DFT results

Task: estimate the DFT-HSE06 result for a (110)-oriented surface of Hf2Pt2InSb (space group No. 122) (8.9 Å film).
Answer: work function Φ 4.13 eV